DD-PBE0 on HSE06 geometries predicts that the point defect Sr_{Hf} in monoclinic HfO2 in No. 14 (charge -1, spin 1/2, about C1 symmetry, nucleus: O with 2 Hf at 2.02 to 2.09 Å, 1 O at 2.09 Å and 1 Sr at 2.38 Å, with the most spin) (remark: this charge is never the stable one) has a Fermi contact hyperfine coupling a_iso of ¹⁷O of -50.6 MHz, an anisotropic ¹⁷O hyperfine coupling constant b (A∥ = a + 2b) of -90.4 MHz, a ¹⁷O CQ of -9.11 MHz and a Voronoi spin population of the atom of 0.555 electrons.
r2SCAN predicts that Hf migration by the interstitial mechanism in zinc-blende InP in F-43m (path: the lowest for long-range travel, charge +4) (remark: this method missed its lab check) has a volume of migration, defined as +∂Em/∂p of 2.2 Å3, a ∂Em/∂ε_biax in the (001) plane, tensile strain positive of -9 meV/%, a min. dE_m/dε over orientations (uniaxial stress ∥ [110], tensile ε > 0) of -28 meV/% and a largest (most positive) strain coefficient of the migration energy among orientations, under uniaxial tension along [110] of 19 meV/%.
HSE06 predicts that Hf on Si's site next to Hf on Si's site in alpha-quartz SiO2 in P3221 (charge -1, spin 1/2, about C1 symmetry, nucleus: Hf with 4 O at 1.95 to 1.98 Å, part of the defect and with the most spin) has a Voronoi spin population of the atom of 0.392 electrons, a s-orbital spin population in the atom's PAW sphere of 0.011 electrons, a PAW-sphere p spin population of the atom of 0.008 electrons and a d-orbital spin population in the atom's PAW sphere of 0.215 electrons.
transition-state theory on RPBE with r2SCAN+rVV10's prefactor predicts that a single Ag adatom at a square-microfacet (A-type) step on the Ir(111) surface (remark: the same calculation in r2SCAN+rVV10 missed its lab check on barriers; only a scale, as the barrier is under 3 kT) has a Γ_hop per path for step descent at 25 °C of 6.7e+10 s⁻¹, a Γ_hop per path for step descent at 100 °C of 1.2e+11 s⁻¹, a Γ_hop per path for step descent at 250 °C of 2.4e+11 s⁻¹ and a Γ_hop per path for step descent at 400 °C of 3.5e+11 s⁻¹.
r2SCAN gives a single interstitial Sb atom in a-Ru37Ta37N26 (initially placed in the largest voids and relaxed, averaged over sites) (remark: a learned potential made the glass) a net Bader charge on Sb at the saddle point of the lowest-barrier jump of -0.03 e, a Bader volume of Sb at the transition state of the easiest hop of 20.8 Å3, a local magnetic moment of Sb at the transition state of the lowest-barrier jump of 0 μB and a nearest-neighbor distance of Sb at the saddle point of the lowest-barrier hop of 2.40 Å.
ωB97M-V//r2SCAN+rVV10 predicts that SiMe3F adsorbed on bare monoclinic ZrO2(-111) (coverage 0.75 per nm², reacted: split into SiC3H9 (on O) and F (on Zr), 1 Si-F bond opened) (remark: not checked against measurements; other products may be lower) has a reactive adsorption energy E_ads vs. gas-phase adsorbate (more negative = stronger binding) of -2.25 eV.
r2SCAN molecular dynamics gives one impact of a neutral 25 eV Ar atom on Si(111):H (one H per top Si atom) after exchange of 5.2 H per nm² for Br (normal incidence at 0 K, aimed 0.1 Å off the highest Si, the path missing an H 1.5 Å above the top by 0.11 Å and a top-level Si by 0.10 Å, z measured downward from the host's highest atom, negative above it) (remark: one trajectory, not a mean) a projectile depth at 35.3 fs of -1.27 Å, a projectile depth at 47.2 fs of -0.67 Å, a projectile depth at 154.3 fs of 0.02 Å, a projectile depth at 260.7 fs of -1.44 Å, a projectile depth at 300.9 fs of -2.64 Å and a projectile depth at 357 fs of -4.39 Å.
LAK on r2SCAN geometries gives a Zn atom (neighbours O at 1.94, 1.98 and 1.99 Å; H at 1.64 Å; nearest metal Zn at 2.80 Å; 1.64 Å from the defect) at an O vacancy holding one H (charge -1; as H on metal; the missing O was bonded to 1 In and 3 Zn; nearest metals Zn at 1.9 Å, Zn at 2.0 Å, Zn at 2.1 Å, In at 2.2 Å and Zn at 3.1 Å) in amorphous In-Zn mixed oxide with a molar In-to-Zn ratio of 1:3 (remark: such values missed their lab check; a learned potential made the glass; it may ionize in a larger cell; metals trap two of the electrons, and in HSE06 such forms are almost never as stable as charge +1) a ⁶⁷Zn quadrupole coupling C_Q (eQV_zz/h) of -15.8 MHz and an EFG tensor asymmetry of 0.17.
ωB97X-D3(BJ) gives the homogeneous gas-phase protolytic reaction between SiCl3F and HCl producing SiCl4 and HF an entropy of activation at 298 K and 1 bar (singlet pathway, from separated reactants) of -139.1 J/(mol K) and a ZPE contribution to ΔH‡ relative to the separated reactants on the singlet surface of -0.6 kJ/mol.
a mean-field microkinetic model on r2SCAN+rVV10//rev-vdW-DF2 (worse than guessing on published processes) predicts that W growth on W(110) by thermal ALD, half-cycle A: WCl5, half-cycle B: (CH3)3CNH2 (doses: 10 Pa for 2 s then 100 Pa for 10 s, with 5 s purges) (remark: this model missed its lab check; no growth of W; that may be false, as this functional puts deposition too far uphill) has a net growth per cycle (GPC) of W at 100 °C of 0.00 atoms/nm² and a net growth per cycle (GPC) of W at 400 °C of 0.00 atoms/nm².
r2SCAN on HSE06 geometries gives the point defect Ni_{Ti} in anatase (TiO2) (charge +2, spin 1, about C2 symmetry, nucleus: O with 3 Ti at 1.92 to 1.99 Å, 2.75 Å from the atom with the most spin, mean of 2 alike) (remark: a lower, rearranged state exists) a ¹⁷O CQ of -1.07 MHz and a Voronoi spin population of the atom of 0.041 electrons.
r2SCAN+rVV10//rev-vdW-DF2 gives the reaction HfH(NH2)CpCl* → HfH(NH2)Cl* + (Cp)* on Hf/N-terminated HfN(100) (remark: this method puts whole depositions too far uphill) a ΔrE for separately adsorbed species of 0.77 eV.
ωB97M-V/C-PCM//B3LYP-D4 gives the cleavage of the W–O bond by HF in water for the WO2(OH)-OWO2OH cluster model of WO3 (1 further explicit water, etchant at 1 M, pathway in which the metal is attacked first by the new group) (remark: this method missed its lab check; the vibrations don't confirm a saddle; the metal has fewer neighbors than in many solids, so may react far more easily than its film; the metal may hold too few waters; ωB97M-V's barriers on metals are below measured ones; forms with a further bridge, which can be much lower, were left out) a Δ‡G at 25 °C (greatest increase from the reactants or any preceding local minimum) of 49.4 kJ/mol and a log10 of the reaction rate per bond in 1/s from the Eyring equation at 25 °C with 1 M etchant of 4.1.
HSE06 predicts that the Ga_{Al}–Ti_{Al} pair in wurtzite AlN in No. 186 (charge 0, spin 1/2, about C1 symmetry, nucleus: Ga with 4 N at 1.93 to 1.96 Å, part of the defect, 3.19 Å from the atom with the most spin) (remark: the isotropic part lacks core polarization) has an isotropic hyperfine parameter a(⁶⁹Ga) of 55.9 MHz and an anisotropic part (A∥ − a_iso)/2 of the ⁶⁹Ga hyperfine interaction of 3.06 MHz.
LAK with a full core hole on r2SCAN geometries predicts that the O atom (of those within 4 Å) whose 1s level changes most at an O vacancy (charge +2) in amorphous In-Ga mixed oxide with a molar In-to-Ga ratio of 1:1 (remark: such values missed their lab check; a learned potential made the glass; some sites aren't minima in HSE06; some sites include a lasting rearrangement of the glass) has a center of gravity of the O K-edge absorption spectrum between 528 and 548 eV (broadened by 1 eV, calibrated against the measured peak of ZnO, highest of 38 sites) of 539.22 eV, a site-to-site scatter of the normalized first moment of the O K-edge absorption spectrum (1σ, 38 sites) of 0.28 eV, an O K-edge XAS centroid (528–548 eV, 1 eV broadening, calibrated to the measured ZnO peak), averaged over the 10 sites bonded to 2 In and 1 Ga of 538.34 eV, an O K-edge XAS centroid (528–548 eV, 1 eV broadening, calibrated to the measured ZnO peak), averaged over the 3 sites bonded to 2 In and 2 Ga of 538.48 eV, an E_centroid (O K-edge XAS, 528–548 eV, 1 eV broadening, calibrated to expt. ZnO peak, avg. of the 3 sites bonded to 3 In) of 538.39 eV and an O K-edge XAS centroid (528–548 eV, 1 eV broadening, calibrated to the measured ZnO peak), averaged over the 9 sites bonded to 3 In and 1 Ga of 538.29 eV.
r2SCAN + T-matrix and Boltzmann transport gives the point defect Pd_{C} in 4H-SiC (4H, C h-site, charge state 0, defect density 1e20 cm-3, isotropic average) (remark: this method missed its lab check) a κ_lat at 300 K with the defects modeled as pure mass disorder of 165 W/mK and a lattice thermal conductivity at 300 K with defect scattering from force-constant changes only of 216 W/mK.